crystal & symmetry & case & functional & remark & result \\
\hline
InGaZnO$_4$ in a low-density amorphous state at 4.75 g/cm³ & - & O atom (bonded to 3 Ga at 1.84 to 1.92 Å), defect-free, quenched sample 7 & DFT-r2SCAN & such values missed their lab check; a learned potential made the glass & C_Q (e²qQ/h) of ¹⁷O 5.65 MHz; asymmetry parameter of the nuclear quadrupole interaction 0.36 \\
H-terminated Ge(110) & - & reaction SnCl2(g) + H* → SnHCl2* (insertion in a surface bond) at a surface Ge atom, 1.36 nm² cell & r2SCAN+rVV10 & not checked against measurements & activation energy from the adsorbed state 1.45 eV; transition state energy with respect to the isolated reactants 0.80 eV; activation energy for the back reaction 1.48 eV \\
HfO$_2$ with the antipolar Pbca structure & - & clamped to the polar phase's (111) plane at 0% biaxial strain, in its own lowest orientation & HSE06 on r2SCAN+rVV10 geometries & not checked against measurements & calculated energy band gap 6.05 eV \\
gaseous CuCp(C2Me2) & - & name: (2-butyne)(cyclopentadienyl)copper & ωB97M-V//ωB97X-D3(BJ) & - & C 2p contribution to the hole orbital after ionisation without geometry relaxation 74 %; Cu 3d contribution to the hole orbital after ionisation without geometry relaxation 24 %; r$_{rms}$ (ionized orbital, vertical ionization) 1.9 angstrom \\
reaction SiN(CH3)2* + H* → HN(CH3)2* + Si* on Mo/Si-terminated tetragonal MoSi2(110) & - & - & rev-vdW-DF2 & not checked against measurements & ΔE$_r$ (each adsorbed species calculated separately) -0.29 eV \\
densified a-SiO$_2$ & - & one Ar atom & rev-vdW-DF2 on r2SCAN+rVV10 geometries & not checked against measurements; the glass is a bond-switching model & insertion energy at the most favorable site (from the gas phase, negative when bound, median across 5 cells) 0.12 eV \\
gaseous WO2 & - & name: tungsten dioxide & B2GP-PLYP-D3(BJ)//ωB97X-D3(BJ) & - & electronic energy difference (triplet minus singlet) 0.22 eV \\
a-Si$_3$N$_4$ with an areal density of 4.3 per nm² for NH$_2$ and 4.3 per nm² for NH & - & reaction Mo(C6H6)2 → Mo(C6H6)* + C6H6, 1.16 nm² cell & rev-vdW-DF2//r2SCAN+rVV10 & not checked against measurements; its edge-sharing tetrahedra may be unusually reactive; one patch of a glass that a learned potential made; the slab has a lower form & by-product desorption energy 0.45 eV \\
hexagonal BN & - & nitrogen vacancy defect, at the measured lattice, charge +1 & DFT-r2SCAN & such values missed their lab check & initial-state N 1s core-level binding-energy shift relative to the perfect crystal, averaged over 3 atoms 2.4 Å from the defect center 1.41 eV; initial-state N 1s core-level binding-energy shift relative to the perfect crystal, averaged over 3 atoms 2.5 Å from the defect center 1.40 eV; initial-state N 1s core-level binding-energy shift relative to the perfect crystal, averaged over 2 atoms 3.6 Å from the defect center 0.56 eV \\
dissociation of surface-bound cyclo[C(CH$_2$CH$_3$)(SiCl$_3$)CHCHCHCH] into cyclo[C(CH$_2$CH$_3$)(SiCl$_2$)CHCHCHCH]* and Cl* on NiSi$_2$(111) terminated by Si & - & - & r2SCAN+rVV10//rev-vdW-DF2 & not checked against measurements & ΔE$_r$ (each adsorbed species calculated separately) -1.05 eV \\
gas-phase reaction GaCl2I → GaCl2 + I & - & - & a collision-limit estimate on PBE0-D3(BJ) & not checked against measurements & upper-bound log10 k(p→∞) at 200 °C, with k in s⁻¹ -14.0; upper-bound log10 k(p→∞) at 300 °C, with k in s⁻¹ -8.6; upper-bound log10 k(p→∞) at 400 °C, with k in s⁻¹ -4.9 \\
an isolated pair of neutral Cr and Ba atoms & - & lowest electronic state found, spin-unrestricted & scalar-relativistic r2SCAN & - & N↑ − N↓ at 0.3 Å separation 0.00; N↑ − N↓ at 0.35 Å separation 0.00; N↑ − N↓ at 0.45 Å separation 0.00; N↑ − N↓ at 0.5 Å separation 0.00; N↑ − N↓ at 0.6 Å separation 0.00; N↑ − N↓ at 0.7 Å separation 0.00 \\
Ni & - & iron at a substitutional site & RPBE & - & local magnetic moment on the solute atom 2.8 μ_B; change in total magnetic moment due to the defect 2.1 μ_B \\
ferroelectric LiTaO$_3$ & - & substitutional carbon impurity at the tantalum site, with the pure elements as reservoirs & rev-vdW-DF2 with HSE06 band edges & not checked against measurements & defect formation energy at mid-gap 7.72 eV; energetically most favorable charge state, Fermi level halfway between VBM and CBM -1 e \\
interstitial H in amorphous In-Zn oxide (In:Zn = 5:1) & - & mean over 4 sites with 1 In + 1 Zn around the site & DFT-HSE06 & a learned potential made the glass; probably too shallow; leaves out levels buried in the valence band & occupied Kohn–Sham level of H with respect to the conduction-band bottom at charge -1 -1.37 eV \\
Al,Gd-codoped t-HfO$_2$ (P42/nmc) with 3.12% Al and 3.12% Gd on the cation sublattice and 1.56% of O sites vacant for charge compensation & - & stress-free, one quasi-random Hf30AlGdO63 cell & DFT-HSE06 & the same calculation in r2SCAN+rVV10 missed its lab check; the tetragonal cell is distorted, and is tetragonal only on average; linear only in small fields & mean static dielectric constant at fixed strain 28.3; lowest principal static dielectric constant at constant strain 18.7; middle principal static relative permittivity at fixed strain 31.0; maximum principal static dielectric constant, strain-clamped 35.3 \\
oxygen–lutetium neutral-atom pair in isolation & - & lowest electronic state found, relative to the separate atoms & scalar-relativistic MP2 & not checked against measurements & interaction energy at a separation of 1.1 Å 21.91 eV; interaction energy at a separation of 1.2 Å 10.08 eV; interaction energy at a separation of 1.3 Å 2.549 eV; interaction energy at a separation of 1.4 Å -2.236 eV; interaction energy at a separation of 1.5 Å -5.136 eV \\
amorphous InZnO_x (In/Zn = 1/1) & - & O atom (bonded to 2 In and 1 Zn; to 3 In and 1 Zn without the defect; 3.85 Å from the defect) at an O vacancy holding two H (charge 0; as two H on metals; the missing O was bonded to 2 In and 1 Zn; nearest metals Zn at 1.9 Å, In at 2.0 Å, In at 2.1 Å, In at 3.1 Å and In at 3.4 Å) & LAK on r2SCAN geometries & such values missed their lab check; a learned potential made the glass; includes a lasting rearrangement of the glass & C_Q (e²qQ/h) of ¹⁷O -3.10 MHz \\
YPtSn & Pnma, orthorhombic & r2SCAN structure, axes b < a < c & LAK & - & Sharvin conductance per unit area through the (111) plane 0.449 ×10¹⁵ S/m² \\
zinc-blende InP & F-43m & Ru on In's site, charge +1, no free-carrier scattering, 1e20 defects/cm³ & HSE06 (partly with r2SCAN force constants) + T-matrix and Boltzmann transport & the same calculation in r2SCAN missed its lab check on dopants that give free carriers; the defect's scattering is probably a little low; from a small supercell, whose images affect the defect strongly & lattice thermal conductivity κ$_L$ at room temperature for a boundary mean free path of 20 nm 4.04 W/(m·K); lattice thermal conductivity κ$_L$ at room temperature for a boundary mean free path of 100 nm 9.42 W/(m·K); lattice thermal conductivity κ$_L$ at room temperature for a boundary mean free path of 1000 nm 21.5 W/(m·K) \\
Cl substituting for Si at the Σ5 (310)[001] symmetric tilt grain boundary in fluorite CoSi2 & - & 1.12 solute atoms per nm² & DFT-r2SCAN & not checked against measurements; a lower structure may exist & ΔE$_{seg}$, most stable site, referenced to the like site in bulk CoSi$_2$ (negative for binding) -2.27 eV \\
amorphous In-Zn oxide (In:Zn = 2:1) & - & O atom (bonded to 4 In at 2.14 to 2.22 Å), defect-free, quenched sample 1 & r2SCAN with semicore states & such values missed their lab check; a learned potential made the glass & C_Q (e²qQ/h) of ¹⁷O 2.51 MHz \\
Σ7 (21-30)[0001] symmetric tilt grain boundary in hcp Ti & - & - & RPBE & the same calculation in r2SCAN missed its lab check; a lower structure may exist; may depend on the cell's size; the boundary is a wide layer & σ$_{GB}$ (grain boundary energy) 0.553 J m-2 \\
gas-phase reaction Ta(NtBu)(NH2)3 → Ta(NtBu)(NH2)2 + NH2 & - & - & PBE0-D3(BJ) & - & length of the Ta-N bond to the dissociating ligand before dissociation 1.991 angstrom; total Wiberg-Mayer bond index to the leaving ligand 0.99; k$_{rel}$ (relaxed force constant) of the bond undergoing dissociation 342 N/m; Q$_{Bader}$(L), L = leaving ligand, reactant geometry -0.58 e; D$_e$ (frozen fragment geometries) 457 kJ/mol \\